DFT results

| crystal | space group | method | remark | energy relative to the composition-weighted average of MoAs₂ and MoP₂ in their P-6m2 forms [meV per atom] |
|---|---|---|---|---|
| AsMoP | Pmn2₁ | SCAN | doubtful: it includes the strain energy of another functional's geometry | 11.20 |